α-aluminum oxide, pair made of a Mg-on-Al substitution and an Y-on-Al substitution, charge 0, spin 1/2, about C1 symmetry, nucleus: Al with 6 O at 1.80 to 1.99 Å, 1.97 Å from the atom with the most spin; hybrid DFT (HSE06) (remark: the isotropic part lacks core polarization); ²⁷Al isotropic hyperfine coupling constant: -15.7 MHz; ²⁷Al anisotropic hyperfine constant b (A∥ = a + 2b): -0.53 MHz